DFT results

amorphous oxide with a metal composition of In:Ga:Zn = 2:3:1, O atom (bonded to 2 In and 1 Ga; 3.00 Å from the defect) at an O vacancy holding two H (charge 0; as two H on metals; the missing O was bonded to 2 In and 2 Ga; nearest metals Ga at 2.2 Å, In at 2.3 Å, In at 2.4 Å, Ga at 2.5 Å and In at 3.4 Å) by r2SCAN (remark: not checked against measurements; a learned potential made the glass; with the core hole its sign may differ) -> initial-state O 1s core-level shift (CLS) from the mean O binding energy in the defect-free film -0.05 eV, initial-state O 1s core-level shift (CLS) from the same atom's binding energy in the pristine structure -0.03 eV
a-InGaO (In:Ga = 1:1), O atom (bonded to 3 In; 2.50 Å from the defect) at an O vacancy holding one H (charge -1; as H on metal; the missing O was bonded to 3 In and 1 Ga; nearest metals Ga at 1.7 Å, In at 2.0 Å, In at 2.4 Å, In at 2.7 Å and In at 2.9 Å) by r2SCAN (remark: not checked against measurements; a learned potential made the glass; the structure isn't a minimum in HSE06; it may ionize in a larger cell; metals trap two of the electrons, and in HSE06 such forms are almost never as stable as charge +1; without the cell's charged background, about 0.2 eV higher per unit of positive charge; with the core hole its sign may differ) -> initial-state O 1s core-level shift (CLS) from the mean O binding energy in the defect-free film -0.40 eV, initial-state O 1s core-level shift (CLS) from the same atom's binding energy in the pristine structure 0.10 eV
amorphous InGaZnO4, O atom (bonded to 2 In, 1 Ga and 1 Zn; 2.57 Å from the defect) at an O vacancy (charge +2; the missing O was bonded to 3 In; nearest metals In at 2.1 Å, In at 2.2 Å, In at 2.4 Å, Ga at 3.2 Å and In at 3.3 Å) by r2SCAN (remark: not checked against measurements; a learned potential made the glass; without the cell's charged background, about 0.2 eV higher per unit of positive charge; with the core hole its sign may differ) -> initial-state O 1s core-level shift (CLS) from the mean O binding energy in the defect-free film 1.02 eV, initial-state O 1s core-level shift (CLS) from the same atom's binding energy in the pristine structure 0.90 eV
a-GaZnO (Ga:Zn = 5:1), O atom (bonded to 3 Ga and 1 Zn; 3.66 Å from the defect) at an O vacancy with one H 2.4 Å away (charge -1; as H on metal; the missing O was bonded to 3 Ga; the metals nearest to the vacant site are Ga at 1.5 Å, Ga at 1.7 Å, Ga at 2.1 Å, Ga at 3.1 Å and Zn at 3.4 Å) by r2SCAN (remark: not checked against measurements; a learned potential made the glass; metals trap two of the electrons; without the cell's charged background, about 0.2 eV higher per unit of positive charge; with the core hole its sign may differ) -> initial-state O 1s core-level shift (CLS) from the mean O binding energy in the defect-free film 0.48 eV, initial-state O 1s core-level shift (CLS) from the same atom's binding energy in the pristine structure 0.05 eV
amorphous oxide with a metal composition of In:Ga:Zn = 1:3:6, O atom (bonded to 2 In and 2 Zn; 3.80 Å from the defect) at an O vacancy holding one H (charge -1; as H on metal; the missing O was bonded to 3 In and 1 Zn; nearest metals In at 2.1 Å, Zn at 2.3 Å, In at 2.4 Å, In at 2.4 Å and In at 3.1 Å) by r2SCAN (remark: not checked against measurements; a learned potential made the glass; it may ionize in a larger cell; metals trap two of the electrons, and in HSE06 such forms are almost never as stable as charge +1; without the cell's charged background, about 0.2 eV higher per unit of positive charge; with the core hole its sign may differ) -> initial-state O 1s core-level shift (CLS) from the mean O binding energy in the defect-free film 0.08 eV, initial-state O 1s core-level shift (CLS) from the same atom's binding energy in the pristine structure -0.26 eV
a-InZnO (In:Zn = 1:2), O atom (of a hydroxyl; neighbours Zn at 2.11 Å (which has 5 O), Zn at 2.13 Å (4 O), In at 2.32 Å (5 O); H at 0.989 Å; 0.99 Å from the defect) at interstitial H (charge +1; as a hydroxyl; nearest metals Zn at 2.4 Å, Zn at 2.5 Å, Zn at 2.6 Å, In at 2.7 Å and Zn at 3.0 Å) by r2SCAN (remark: not checked against measurements; a learned potential made the glass; without the cell's charged background, about 0.2 eV higher per unit of positive charge; with the core hole its sign may differ) -> initial-state O 1s core-level shift (CLS) from the mean O binding energy in the defect-free film 0.72 eV, initial-state O 1s core-level shift (CLS) from the same atom's binding energy in the pristine structure 0.85 eV
a-InZnO (In:Zn = 1:5), O atom (bonded to 1 In and 3 Zn; 3.16 Å from the defect) at an O vacancy (charge 0; the missing O was bonded to 1 In and 3 Zn; nearest metals Zn at 1.7 Å, Zn at 1.9 Å, Zn at 2.0 Å, In at 2.6 Å and Zn at 3.1 Å) by r2SCAN (remark: not checked against measurements; a learned potential made the glass; it may ionize in a larger cell; with the core hole its sign may differ) -> initial-state O 1s core-level shift (CLS) from the mean O binding energy in the defect-free film 0.43 eV, initial-state O 1s core-level shift (CLS) from the same atom's binding energy in the pristine structure 0.20 eV
a-GaZnO (Ga:Zn = 1:2), O atom (bonded to 1 Ga and 3 Zn; 2.95 Å from the defect) at an O vacancy holding two H (charge +2; as one H on metal and a hydroxyl; the missing O was bonded to 1 Ga and 3 Zn; nearest metals Ga at 1.7 Å, Zn at 2.3 Å, Zn at 2.8 Å, Zn at 3.0 Å and Zn at 3.4 Å) by r2SCAN (remark: not checked against measurements; a learned potential made the glass; without the cell's charged background, about 0.2 eV higher per unit of positive charge; with the core hole its sign may differ) -> initial-state O 1s core-level shift (CLS) from the mean O binding energy in the defect-free film 0.22 eV, initial-state O 1s core-level shift (CLS) from the same atom's binding energy in the pristine structure -0.03 eV
amorphous Ga2O3, O atom (bonded to 3 Ga; 2.96 Å from the defect) at an O vacancy (charge 0; the missing O was bonded to 3 Ga; nearest metals Ga at 1.6 Å, Ga at 1.8 Å, Ga at 2.1 Å, Ga at 3.1 Å and Ga at 3.3 Å) by r2SCAN (remark: not checked against measurements; a learned potential made the glass; with the core hole its sign may differ) -> initial-state O 1s core-level shift (CLS) from the mean O binding energy in the defect-free film -0.33 eV, initial-state O 1s core-level shift (CLS) from the same atom's binding energy in the pristine structure -0.08 eV
a-InGaO (In:Ga = 2:1), O atom (bonded to 3 In; 3.59 Å from the defect) at an O vacancy (charge 0; the missing O was bonded to 1 In and 2 Ga; nearest metals Ga at 1.5 Å, In at 2.1 Å, Ga at 2.1 Å, In at 3.0 Å and In at 3.5 Å) by r2SCAN (remark: not checked against measurements; a learned potential made the glass; with the core hole its sign may differ) -> initial-state O 1s core-level shift (CLS) from the mean O binding energy in the defect-free film -0.76 eV, initial-state O 1s core-level shift (CLS) from the same atom's binding energy in the pristine structure 0.06 eV
amorphous In-Zn oxide (In:Zn = 5:1), O atom (bonded to 2 In and 1 Zn; 3.56 Å from the defect) at interstitial H (charge -1; as a hydroxyl; nearest metals Zn at 2.2 Å, In at 2.4 Å, In at 2.5 Å, In at 2.7 Å and In at 3.1 Å) by r2SCAN (remark: not checked against measurements; a learned potential made the glass; the structure isn't a minimum in HSE06; it may ionize in a larger cell; metals trap two of the electrons, and in HSE06 such forms are almost never as stable as charge +1; includes a lasting rearrangement of the glass; without the cell's charged background, about 0.2 eV higher per unit of positive charge; with the core hole its sign may differ) -> initial-state O 1s core-level shift (CLS) from the mean O binding energy in the defect-free film -0.29 eV, initial-state O 1s core-level shift (CLS) from the same atom's binding energy in the pristine structure -0.11 eV
a-InZnO (In:Zn = 1:1), O vacancy holding two H (charge +2) by r2SCAN (remark: not checked against measurements; a learned potential made the glass; without the cell's charged background, about 0.2 eV higher per unit of positive charge; with the core hole its sign may differ; some sites aren't minima in HSE06; some sites include a lasting rearrangement of the glass) -> ΔBE(O 1s) (initial state, with defect minus without for the same atoms, mean over non-OH O at r ≤ 4 Å from the defect, 7-site average) 0.11 eV, O 1s core-level shift ΔEB in the initial-state approximation, averaged over O within 4 Å of the defect excluding hydroxyl groups and referenced to those atoms without the defect (lowest value among 7 sites) -0.01 eV, initial-state O 1s binding energy shift (averaged over non-hydroxyl O within 4 Å of the defect, relative to the same atoms in the defect-free structure, maximum of 7 sites) 0.17 eV
a-GaZnO (Ga:Zn = 1:5), O atom (of a hydroxyl; neighbours Zn at 1.98 Å (which has 4 O), Ga at 2.04 Å (5 O); H at 0.970 Å; 0.97 Å from the defect) at interstitial H (charge -1; as a hydroxyl; nearest metals Zn at 2.4 Å, Zn at 2.4 Å, Zn at 2.5 Å, Ga at 2.6 Å and Zn at 2.8 Å) by r2SCAN (remark: not checked against measurements; a learned potential made the glass; metals trap two of the electrons, and in HSE06 such forms are almost never as stable as charge +1; without the cell's charged background, about 0.2 eV higher per unit of positive charge; with the core hole its sign may differ) -> initial-state O 1s core-level shift (CLS) from the mean O binding energy in the defect-free film 0.30 eV, initial-state O 1s core-level shift (CLS) from the same atom's binding energy in the pristine structure 0.32 eV
amorphous In-Ga-Zn oxide (In:Ga:Zn = 3:2:1), O atom (bonded to 1 In and 2 Ga; 2.83 Å from the defect) at an O vacancy (charge 0; the missing O was bonded to 1 In, 1 Ga and 1 Zn; nearest metals Zn at 1.6 Å, Ga at 1.6 Å, In at 2.2 Å, Ga at 3.2 Å and Ga at 3.7 Å) by r2SCAN (remark: not checked against measurements; a learned potential made the glass; with the core hole its sign may differ) -> initial-state O 1s core-level shift (CLS) from the mean O binding energy in the defect-free film 0.24 eV, initial-state O 1s core-level shift (CLS) from the same atom's binding energy in the pristine structure 0.04 eV
a-GaZnO (Ga:Zn = 2:1), O atom (bonded to 2 Ga and 1 Zn; 3.41 Å from the defect) at an O vacancy (charge +2; the missing O was bonded to 2 Ga and 1 Zn; nearest metals Zn at 1.9 Å, Ga at 1.9 Å, Ga at 3.0 Å, Zn at 3.3 Å and Ga at 3.5 Å) by r2SCAN (remark: not checked against measurements; a learned potential made the glass; without the cell's charged background, about 0.2 eV higher per unit of positive charge; with the core hole its sign may differ) -> initial-state O 1s core-level shift (CLS) from the mean O binding energy in the defect-free film 0.07 eV, initial-state O 1s core-level shift (CLS) from the same atom's binding energy in the pristine structure -0.03 eV
a-GaZnO (Ga:Zn = 1:1), O atom (bonded to 2 Ga and 1 Zn; 3.51 Å from the defect) at interstitial H (charge -1; as a hydroxyl; nearest metals Zn at 2.3 Å, Zn at 2.4 Å, Ga at 2.6 Å, Zn at 2.9 Å and Ga at 2.9 Å) by r2SCAN (remark: not checked against measurements; a learned potential made the glass; metals trap two of the electrons; includes a lasting rearrangement of the glass; without the cell's charged background, about 0.2 eV higher per unit of positive charge; with the core hole its sign may differ) -> initial-state O 1s core-level shift (CLS) from the mean O binding energy in the defect-free film -0.46 eV, initial-state O 1s core-level shift (CLS) from the same atom's binding energy in the pristine structure 0.00 eV
amorphous oxide with a metal composition of In:Ga:Zn = 5:1:3, O atom (neighbours Zn at 1.97 Å (which has 4 O), Zn at 2.10 Å (5 O), In at 2.10 Å (6 O), In at 2.15 Å (5 O)), pristine structure from quench run 6 by r2SCAN (remark: not checked against measurements; a learned potential made the glass) -> initial-state O 1s core-level shift (CLS) from the mean O binding energy in the defect-free film -0.02 eV
amorphous In-Ga oxide (In:Ga = 3:1), O atom (bonded to 3 In; 3.17 Å from the defect) at an O vacancy holding one H (charge +1; as H on metal; the missing O was bonded to 3 In and 1 Ga; nearest metals In at 2.0 Å, In at 2.1 Å, Ga at 2.1 Å, In at 2.7 Å and Ga at 3.7 Å) by r2SCAN (remark: not checked against measurements; a learned potential made the glass; without the cell's charged background, about 0.2 eV higher per unit of positive charge; with the core hole its sign may differ) -> initial-state O 1s core-level shift (CLS) from the mean O binding energy in the defect-free film -0.20 eV, initial-state O 1s core-level shift (CLS) from the same atom's binding energy in the pristine structure 0.08 eV
amorphous In2O3, O atom (bonded to 4 In; 3.12 Å from the defect) at interstitial H (charge -1; as a hydroxyl; nearest metals In at 2.5 Å, In at 2.7 Å, In at 2.8 Å, In at 2.9 Å and In at 2.9 Å) by r2SCAN (remark: not checked against measurements; a learned potential made the glass; it may ionize in a larger cell; metals trap two of the electrons, and in HSE06 such forms are almost never as stable as charge +1; includes a lasting rearrangement of the glass; without the cell's charged background, about 0.2 eV higher per unit of positive charge; with the core hole its sign may differ) -> initial-state O 1s core-level shift (CLS) from the mean O binding energy in the defect-free film 0.04 eV, initial-state O 1s core-level shift (CLS) from the same atom's binding energy in the pristine structure -0.24 eV
a-InGaO (In:Ga = 1:5), O atom (bonded to 3 Ga; 3.49 Å from the defect) at an O vacancy with one H 4.1 Å away (charge +1; as H on metal; the missing O was bonded to 3 Ga; the metals nearest to the vacant site are Ga at 2.2 Å, Ga at 2.6 Å, Ga at 2.9 Å, Ga at 3.1 Å and Ga at 3.1 Å) by r2SCAN (remark: not checked against measurements; a learned potential made the glass; without the cell's charged background, about 0.2 eV higher per unit of positive charge; with the core hole its sign may differ) -> initial-state O 1s core-level shift (CLS) from the mean O binding energy in the defect-free film 0.57 eV, initial-state O 1s core-level shift (CLS) from the same atom's binding energy in the pristine structure -0.06 eV
amorphous oxide with a metal composition of In:Ga:Zn = 1:4:1, O atom (bonded to 3 Ga and 1 Zn; 3.50 Å from the defect) at interstitial H (charge +1; as a hydroxyl; nearest metals Zn at 2.5 Å, Ga at 2.5 Å, Ga at 2.6 Å, Zn at 2.6 Å and Ga at 2.7 Å) by r2SCAN (remark: not checked against measurements; a learned potential made the glass; without the cell's charged background, about 0.2 eV higher per unit of positive charge; with the core hole its sign may differ) -> initial-state O 1s core-level shift (CLS) from the mean O binding energy in the defect-free film 0.25 eV, initial-state O 1s core-level shift (CLS) from the same atom's binding energy in the pristine structure 0.10 eV
a-InGaO (In:Ga = 1:2), O atom (bonded to 3 Ga; 2.86 Å from the defect) at an O vacancy (charge +2; the missing O was bonded to 2 Ga; nearest metals Ga at 2.2 Å, Ga at 2.7 Å, Ga at 2.9 Å, In at 3.4 Å and In at 3.5 Å) by r2SCAN (remark: not checked against measurements; a learned potential made the glass; without the cell's charged background, about 0.2 eV higher per unit of positive charge; with the core hole its sign may differ) -> initial-state O 1s core-level shift (CLS) from the mean O binding energy in the defect-free film 0.58 eV, initial-state O 1s core-level shift (CLS) from the same atom's binding energy in the pristine structure 0.43 eV
amorphous oxide with a metal composition of In:Ga:Zn = 2:1:3, O atom (neighbours Zn at 1.95 Å (which has 4 O), Zn at 1.98 Å (4 O), Zn at 1.98 Å (4 O), Zn at 2.04 Å (4 O)), pristine structure from quench run 4 by r2SCAN (remark: not checked against measurements; a learned potential made the glass) -> initial-state O 1s core-level shift (CLS) from the mean O binding energy in the defect-free film 0.06 eV
amorphous oxide with a metal composition of In:Ga:Zn = 10:1:1, O atom (bonded to 3 In and 1 Ga; 3.32 Å from the defect) at an O vacancy (charge 0; the missing O was bonded to 2 In, 1 Ga and 1 Zn; nearest metals In at 1.4 Å, Ga at 1.7 Å, In at 2.5 Å, Zn at 2.6 Å and In at 3.5 Å) by r2SCAN (remark: not checked against measurements; a learned potential made the glass; with the core hole its sign may differ) -> initial-state O 1s core-level shift (CLS) from the mean O binding energy in the defect-free film 0.01 eV, initial-state O 1s core-level shift (CLS) from the same atom's binding energy in the pristine structure -0.04 eV